formula & space group & method & result \\
\hline
Ga$_{4}$TeSe$_{2}$S & P3m1 & MACE-MPA-0+D3(BJ) (machine-learned potential) & elastic stiffness c44 9.89 GPa; Poisson's ratio ν$_{H}$ in the Hill approximation 0.270 \\
strontium hafnium niobium oxide (Sr2HfNbO6) & P4/mmm, #123 & SevenNet-0 (machine-learned potential) & elastic stiffness c44 51.80 GPa \\